DFT results

According to r2SCAN+rVV10, Cs₂OsO₄Cl₂ (C2, monoclinic) has a magnetic moment of 0.00 μB/atom.
At the r²SCAN level, LaNiZn (P-62m) shows a magnetic moment of 0.00 μB/atom.
At the r2SCANh level, Lu₃TaO₇ (Pnma, orthorhombic) shows a magnetic moment of 0.00 μB/atom.
According to r2SCAN+rVV10, NaAgPb₂F₆ (R3, rhombohedral) has a magnetic moment of 0.00 μB/atom.
At the r2SCAN+rVV10 level, CsMoI₄ (C2/m, monoclinic) shows a magnetic moment of 0.50 μB/atom.
At the GGA-PBE level, VMoCo₂B₆ (Amm2, orthorhombic) shows a magnetic moment of 0.00 μB/atom.
At the PBE0 level, KMg(CO₃)(HCO₃) (P1, triclinic) shows a magnetic moment of 0.00 μB/atom.
At the r2SCAN+U level, MnTiO₂F₂ (Pmmm, orthorhombic) shows a magnetic moment of 0.00 μB/atom.
According to r²SCAN, CeNi₄Pb (F4̄3m, cubic) has a magnetic moment of 0.15 μB/atom.
At the GGA-PBE level, indium tribromide (C2/m, monoclinic) shows a magnetic moment of 0.00 μB/atom.
At the r2SCAN+U level, TiVF6 (Fm-3m) (remark: the magnetic order is undecided) shows a magnetic moment of 0.38 μB/atom.
According to r²SCAN, Ti8H7 (Fm-3m) has a magnetic moment of 0.00 μB/atom.
At the r²SCAN level, LaIr₃PtBe₄ (I4mm, tetragonal) shows a magnetic moment of 0.00 μB/atom.
According to r²SCAN, Mn₅(SO₄)₆ (P1̄, triclinic) has a magnetic moment of 0.00 μB/atom.
At the r²SCAN level, Ca₃ReO₆ (P2₁/c, monoclinic) (remark: the magnetic order is undecided) shows a magnetic moment of 0.00 μB/atom.
At the r2SCAN+rVV10 level, Mg₅N₂TeCl₂ (I4/mmm, tetragonal) shows a magnetic moment of 0.00 μB/atom.
According to r²SCAN, Cs3RbSn4 (Cc) has a magnetic moment of 0.00 μB/atom.
According to r²SCAN, CuAu₇ (C2/m, monoclinic) has a magnetic moment of 0.00 μB/atom.
At the r²SCAN level, ZnMn2S4 (Fd-3m) shows a magnetic moment of 1.14 μB/atom.
At the GGA-PBE level, YCo4As3 (P4/mmm) shows a magnetic moment of 0.07 μB/atom.
At the r2SCAN+rVV10 level, NaAgFe₂Se₄ (I4̄, tetragonal) shows a magnetic moment of 0.00 μB/atom.
According to GGA-PBE, Co₂AlSi₂ (P3̄m1, trigonal) has a magnetic moment of 0.00 μB/atom.
At the r²SCAN level, Ba₂Nb₃O₉ (P4/mmm, tetragonal) (remark: the magnetic order is undecided) shows a magnetic moment of 0.03 μB/atom.
At the r2SCAN+U level, NaVCl₃ (Cmcm, orthorhombic) shows a magnetic moment of 0.00 μB/atom.